First-principles data

formula & symmetry & method & result \\
\hline
MoNi2Si3 & Pmc21 & DFT-r2SCAN & imaginary part of the interband dielectric function at 0.5 eV 17; imaginary part of the interband dielectric function at 0.75 eV 14; imaginary part of the interband dielectric function at 1 eV 15; imaginary part of the interband dielectric function at 1.25 eV 21; imaginary part of the interband dielectric function at 1.5 eV 22; imaginary part of the interband dielectric function at 2 eV 17 \\
Ta2Pd8Al & Immm & DFT-r2SCAN & imaginary part of the interband dielectric function at 0.5 eV 32; imaginary part of the interband dielectric function at 0.75 eV 27; imaginary part of the interband dielectric function at 1 eV 27; imaginary part of the interband dielectric function at 1.25 eV 28; imaginary part of the interband dielectric function at 1.5 eV 25; imaginary part of the interband dielectric function at 2 eV 31 \\
YNiSiN & P4/nmm & DFT-r2SCAN & imaginary part of the interband dielectric function at 3 eV 9.2; imaginary part of the interband dielectric function at 5 eV 7.0 \\
Mo$_4$V$_5$W$_2$ & No. 12 & DFT-r2SCAN & imaginary part of the interband dielectric function at 3 eV 21; imaginary part of the interband dielectric function at 5 eV 15 \\
BaCu2Sb2 & I4/mmm & DFT-r2SCAN & imaginary part of the interband dielectric function at 3 eV 13; imaginary part of the interband dielectric function at 5 eV 7.1 \\
CaGaRh & No. 129 & DFT-r2SCAN & imaginary part of the interband dielectric function at 3 eV 9.3; imaginary part of the interband dielectric function at 5 eV 5.2 \\
Ca$_3$RhSn & No. 69 & DFT-r2SCAN & imaginary part of the interband dielectric function at 0.5 eV 26; imaginary part of the interband dielectric function at 0.75 eV 18; imaginary part of the interband dielectric function at 1 eV 21; imaginary part of the interband dielectric function at 1.25 eV 23; imaginary part of the interband dielectric function at 1.5 eV 27; imaginary part of the interband dielectric function at 2 eV 17 \\
AlCaSi & No. 194 & DFT-r2SCAN & imaginary part of the interband dielectric function at 3 eV 13; imaginary part of the interband dielectric function at 5 eV 6.6 \\
La$_2$Pd$_9$Y & No. 123 & DFT-r2SCAN & imaginary part of the interband dielectric function at 0.5 eV 7.2; imaginary part of the interband dielectric function at 0.75 eV 1.6; imaginary part of the interband dielectric function at 1 eV 0.75; imaginary part of the interband dielectric function at 1.25 eV 0.55; imaginary part of the interband dielectric function at 1.5 eV 1.8; imaginary part of the interband dielectric function at 2 eV 20 \\
Al$_4$HfNi$_2$Zn & No. 139 & DFT-r2SCAN & imaginary part of the interband dielectric function at 3 eV 17; imaginary part of the interband dielectric function at 5 eV 11 \\
La$_4$Pt$_3$Si & No. 25 & DFT-r2SCAN & imaginary part of the interband dielectric function at 0.5 eV 42; imaginary part of the interband dielectric function at 0.75 eV 33; imaginary part of the interband dielectric function at 1 eV 28; imaginary part of the interband dielectric function at 1.25 eV 25; imaginary part of the interband dielectric function at 1.5 eV 22; imaginary part of the interband dielectric function at 2 eV 14 \\
ScTiRu2 & P4/mmm & DFT-r2SCAN & imaginary part of the interband dielectric function at 0.5 eV 23; imaginary part of the interband dielectric function at 0.75 eV 18; imaginary part of the interband dielectric function at 1 eV 5.7; imaginary part of the interband dielectric function at 1.25 eV 3.5; imaginary part of the interband dielectric function at 1.5 eV 9.2; imaginary part of the interband dielectric function at 2 eV 27 \\
BaGa$_2$Mg$_2$Sr$_2$ & No. 166 & DFT-r2SCAN & imaginary part of the interband dielectric function at 0.5 eV 19; imaginary part of the interband dielectric function at 0.75 eV 24; imaginary part of the interband dielectric function at 1 eV 24; imaginary part of the interband dielectric function at 1.25 eV 26; imaginary part of the interband dielectric function at 1.5 eV 22; imaginary part of the interband dielectric function at 2 eV 15 \\
AsBiCa$_2$ & No. 123 & r2SCAN+rVV10 & imaginary part of the interband dielectric function at 3 eV 7.3; imaginary part of the interband dielectric function at 5 eV 8.3 \\
CuPdTi$_2$ & No. 139 & DFT-r2SCAN & imaginary part of the interband dielectric function at 0.5 eV 78; imaginary part of the interband dielectric function at 0.75 eV 41; imaginary part of the interband dielectric function at 1 eV 31; imaginary part of the interband dielectric function at 1.25 eV 25; imaginary part of the interband dielectric function at 1.5 eV 19; imaginary part of the interband dielectric function at 2 eV 13 \\
GaHfNiRu & No. 216 & DFT-r2SCAN & imaginary part of the interband dielectric function at 0.5 eV 35; imaginary part of the interband dielectric function at 0.75 eV 37; imaginary part of the interband dielectric function at 1 eV 17; imaginary part of the interband dielectric function at 1.25 eV 17; imaginary part of the interband dielectric function at 1.5 eV 19; imaginary part of the interband dielectric function at 2 eV 17 \\
GaIn$_2$Sr & No. 38 & DFT-r2SCAN & imaginary part of the interband dielectric function at 0.5 eV 66; imaginary part of the interband dielectric function at 0.75 eV 54; imaginary part of the interband dielectric function at 1 eV 46; imaginary part of the interband dielectric function at 1.25 eV 35; imaginary part of the interband dielectric function at 1.5 eV 26; imaginary part of the interband dielectric function at 2 eV 30 \\
As$_3$La$_8$NTe$_4$ & No. 166 & r2SCAN+rVV10 & imaginary part of the interband dielectric function at 0.5 eV 21; imaginary part of the interband dielectric function at 0.75 eV 13; imaginary part of the interband dielectric function at 1 eV 8.2; imaginary part of the interband dielectric function at 1.25 eV 5.7; imaginary part of the interband dielectric function at 1.5 eV 2.7; imaginary part of the interband dielectric function at 2 eV 2.6 \\
Ge$_3$InPd$_4$Y$_2$ & No. 115 & DFT-r2SCAN & imaginary part of the interband dielectric function at 3 eV 7.4; imaginary part of the interband dielectric function at 5 eV 7.0 \\
GaHfMn$_4$ & No. 216 & DFT-r2SCAN & imaginary part of the interband dielectric function at 0.5 eV 82; imaginary part of the interband dielectric function at 0.75 eV 56; imaginary part of the interband dielectric function at 1 eV 47; imaginary part of the interband dielectric function at 1.25 eV 45; imaginary part of the interband dielectric function at 1.5 eV 43; imaginary part of the interband dielectric function at 2 eV 28 \\
SrRhSn5 & P4/mmm & DFT-r2SCAN & imaginary part of the interband dielectric function at 3 eV 13; imaginary part of the interband dielectric function at 5 eV 5.4 \\
Sc2AgAl2 & C2/m & DFT-r2SCAN & imaginary part of the interband dielectric function at 3 eV 9.0; imaginary part of the interband dielectric function at 5 eV 10 \\
La6BiSe5 & C2/m & r2SCAN+rVV10 & imaginary part of the interband dielectric function at 3 eV 3.3; imaginary part of the interband dielectric function at 5 eV 6.6 \\
Y2MgZn7 & P-4m2 & DFT-r2SCAN & imaginary part of the interband dielectric function at 0.5 eV 66; imaginary part of the interband dielectric function at 0.75 eV 44; imaginary part of the interband dielectric function at 1 eV 24; imaginary part of the interband dielectric function at 1.25 eV 14; imaginary part of the interband dielectric function at 1.5 eV 9.8; imaginary part of the interband dielectric function at 2 eV 10 \\